Computed values

| Compound | Space group | System | Method | Remark | Result |
|---|---|---|---|---|---|
| ordered AlAs0.625Sb0.375 | P1, triclinic | Te dopant on a Sb site (site 3 of 3), 1/6 substitution | DFT (PBEsol) | - | ΔE_sub 0.27 eV |
| ScIn4GaN6 | P3 | neutral Ga-on-In antisite (site 1 of 2), 36-atom cell | DFT-LDA | - | theoretical largest gap near E_F 0.928 eV; theoretical energy gap between occupied and unoccupied states 0.928 eV |
| Y3PdCu2 | P4/mmm, tetragonal | neutral vacancy on the Cu sublattice, 24-atom simulation cell | rMS-RPBEl | - | density of states within about 0.4 eV of the Fermi energy 0.745 states/eV per atom |
| ScAg2GaS4 | I-4, tetragonal | Hg dopant on a Ga site, 1/5 substitution | r2SCAN+rVV10 | - | ΔE_sub 2.79 eV |
| In4Al3P6As | P1, triclinic | neutral vacancy on the In sublattice (site 1 of 4), 28-atom simulation cell | HSE06 hybrid DFT | - | theoretical largest gap near E_F 0.317 eV; theoretical energy gap between occupied and unoccupied states 0.000 eV |
| Cs2HOCl | - | (010)-cut slab, ~9 Å thick, indexed on the ordered crystal's axes, outermost Cs replaced by Rb | DFT (PBEsol) | - | distance between the outermost atomic planes 8.787 Å; distance from a substituent to the closest unsubstituted atom of the slab 2.822 Å |
| Zr2MoN3 | C2/m, monoclinic | - | DFT (PBEsol) | - | formation energy per atom -1.42 eV atom⁻¹ |
| Si2C | I-4m2 | neutral Si vacancy (next to 4 C), 54-atom cell, Si-rich | DFT-LDA | doubtful: it includes the strain energy of another functional's geometry | energy of formation 3.54 eV |
| Ca3IrAl3Si2 | P-62m, hexagonal | - | HISS+SOC | doubtful | density of states within about 0.2 eV of the Fermi energy 0.478 states/eV per atom |
| BaMn3As3 | P63/m | (10-10) surface, 15.0 Å film | PET-OMat-S (machine-learned potential) | - | surface formation energy 0.29 J/m2 |
| SrMnTeO6(11-20) surface | P312, trigonal | 7.6 Å thick | HSE12 | - | valence band maximum below the vacuum level 7.91 eV |
| LaPtPdIn | P-6m2, hexagonal | - | DFT (PBEsol) | - | formation energy per atom -0.85 eV atom⁻¹ |
| MnPd5Bi | P4/mmm, tetragonal | neutral vacancy on the Pd sublattice (12-fold site), 28-atom simulation cell | DFT (PBEsol) | - | mean radial displacement of the defect's first coordination shell (positive outward) -0.044 Å; largest displacement magnitude among host-lattice atoms 0.075 Å |
| CuAuO2 | I4122 | - | r2SCAN meta-GGA | - | cell parameter a 4.388 Å; unit-cell parameter c 10.62 Å |
| Pt24HfIn15 | P-6m2, hexagonal | - | r2SCAN meta-GGA | - | density of states within about 0.4 eV of the Fermi energy 0.233 states/eV per atom |
| Ti2WSi2(101) surface | P4/mbm, tetragonal | 10.6 Å thick | HSE06 hybrid DFT | - | density of states within about 0.2 eV of the Fermi energy 0.343 states/eV per atom |